We ran rev-vdW-DF2 on the band of the rock of CH3 bonded to N (mixed with the N-C stretch of CH2 bonded to C and N; rock of CH3 bonded to C; the higher in wavenumber of 2 such; 2 modes per cell) at the reacting site after the step O-H* + Hf(NEtMe)4 → O-Hf(NEtMe)3* + HNEtMe on amorphous SiO₂ surface carrying 4.1 × 10¹⁴ OH/cm² (lateral cell size 1.5 nm²) (remark: not checked against measurements; one small patch, and a learned potential made the glass; the product may have lower forms) and found that its surface-normal component of the infrared intensity per cell is 0.8 km/mol.
When the band of the O-H stretch of OH bonded to two Al (the higher in wavenumber of 2 such; 7 modes per cell) on hydroxylated α-Al2O3(0001), with 15.3 bridging OH per nm² (1.4 nm² cell) is calculated with PBEsol (remark: not checked against measurements; rough, from few k-points), the infrared intensity per cell, sum of the two in-plane polarizations is 28 km/mol.
When the band of the symmetric C-H stretch of CH3 bonded to C (3 modes per cell) at the reacting site after the step N-H* + Hf(NEtMe)4 → N-Hf(NEtMe)3* + HNEtMe on AlN(10-10), with one NH2 on each top Al and one H on each top N (0.9 nm² cell) is calculated with PBEsol (remark: not checked against measurements; the product may have lower forms), the surface-normal component of the infrared intensity per cell is 3.8 km/mol.
When the band of the N-C stretch of CH2 bonded to C and N (mixed with the N-C stretch of CH3 bonded to N; rock of CH3 bonded to C; 2 modes per cell) at the reacting site after the step N-H* + Hf(NEtMe)4 → N-Hf(NEtMe)3* + HNEtMe on β-Si₃N₄(0001) (NH₂: 6.0 nm⁻², NH: 6.0 nm⁻²) (lateral cell size 1.5 nm²) is calculated with PBEsol (remark: not checked against measurements; the product may have lower forms), the surface-normal component of the infrared intensity per cell is 11 km/mol.
We ran PBEsol on the band of the antisymmetric B-H stretch of BH2 bonded to Si (one mode per cell) at the reacting site after the step BH3(g) → BH2* + H* (at two bonded surface atoms (bare Si and bare Si)) on otherwise hydrogen-covered silicon (110) face (lateral cell size 1.3 nm²) (remark: not checked against measurements; the product may have lower forms; rough, from few k-points) and found that its infrared intensity per cell, sum of the two in-plane polarizations is 63 km/mol.
When the band of the O-H stretch of hydrogen-bonded OH bonded to two Hf (one mode per cell) at the reacting site after the step O-H* + SiMe3Cl → O-SiMe3* + HCl on hydroxyl-terminated monoclinic HfO₂(1̄11) with 2.3 terminal and 2.3 bridged OH per nm² (lateral cell size 1.3 nm²) is calculated with PBEsol (remark: not checked against measurements; the product may have lower forms; rough, from few k-points), the infrared intensity per cell, sum of the two in-plane polarizations is 1200 km/mol.
We ran r2SCAN+rVV10 on the band of the Si-Si stretch of SiH bonded to two Cl and Si (mixed with the motion of the slab's own bonds; symmetric Si-Cl stretch of Cl bonded to Si; one mode per cell) at the reacting site after the step SiH2Cl2(g) → SiHCl2* + H* (at the two atoms of one dimer (bare Si and bare Si)) on clean Si0.5Ge0.5(001)-2×1 (lateral cell size 2.5 nm²) (remark: not checked against measurements; this method's intensities are noisy on Si and Ge, and weak ones by twofold or more; the product may have lower forms) and found that its surface-normal component of the infrared intensity per cell is 5.5 km/mol.
When the band of the scissor of CH2 bonded to C and three Ru (one mode per cell) at the reacting site before the step Et* + H* → C2H6 (earlier: C2H6 dissociates at a bond to H) on bare Ru(0001) surface (lateral cell size 1.0 nm²) is calculated with rev-vdW-DF2 (remark: not checked against measurements), the surface-normal component of the infrared intensity per cell is 0.0 km/mol.